First-principles data

r²SCAN run on W4Mo [I4/m], (100) surface, 7.0 Å film finished: workfunction = 4.3 eV
HSE run on Cu2Al3 [P-3m1], Zn substitutional on Cu (Zn_Cu), site fraction 1/12 finished: average DOS within approximately ±0.4 eV of the Fermi level = 0.225 states/eV per atom